Computed values

r2SCAN+rVV10 gives the reaction [C5HF6O2]* + HfCl4 → Cl* + [C5HF6O2]HfCl3* at a full inhibitor layer of hexafluoroacetylacetone (enol) (bound by Hhfac → C5HO2F6* + ½ H2; 2.7 per nm²) on Cu (111), bare (1.48 nm² cell) a Bader charge of the reacting Cu atom at the transition state of 0.14 e, a Bader charge of the reacting O atom at the transition state of -1.24 e, a Bader charge of the reacting Hf atom at the transition state of 2.51 e and a Bader charge of the reacting Cl atom at the transition state of -0.56 e.